Computed values

Compound & Space group & System & Method & Remark & Density of states within about 0.4 eV of the Fermi level [states/eV per atom] \\
\hline
hexagonal Be$_{2}$YN$_{2}$Br & #187 & neutral Y vacancy (V$_\text{Y}$), calculated in a cell of 24 atoms & TPSS & doubtful & 0.375 \\
orthorhombic Ta$_{5}$TiC$_{6}$ & #65 & - & DFT (r2SCAN) & doubtful & 0.290 \\
tetragonal SrAl$_{4}$ & #139 & Ba substituting for Sr (Ba$_\text{Sr}$), 1/5 substitution & AM05 & - & 0.300 \\
trigonal HfTi$_{2}$N$_{3}$ & #164 & neutral N vacancy (V$_\text{N}$) (next to 6 Ti), calculated in a cell of 24 atoms & DFT-PBEsol & - & 0.407 \\
trigonal HfTiN$_{2}$ & #164 & - & DFT-PBE & - & 0.433 \\
TaNbAl6 & C2/m & - & DFT (r2SCAN) & - & 0.140 \\
orthorhombic NbWMoSi$_{6}$ & #42 & neutral Si vacancy (V$_\text{Si}$) (next to 1 Mo, 3 Nb, 5 Si and 1 W), calculated in a cell of 27 atoms & rSCAN & doubtful: the average over energy may be far from the value at the Fermi level itself, and can even change the other way & 0.353 \\
Y2Zn17 & R-3m & Ni substituting for Zn (14-fold site), 2.94% Ni & DFT-PBEsol & - & 0.297 \\